[DFT-r2SCAN] Si substituting for Al at the Σ5 (310)[001] symmetric tilt grain boundary in CsCl-type RhAl, substituting on the most compressed Al site, one solute atom per 0.84 nm² (remark: not checked against measurements): segregation energy relative to a substitutional site in bulk RhAl (negative = favorable segregation) = -0.55 eV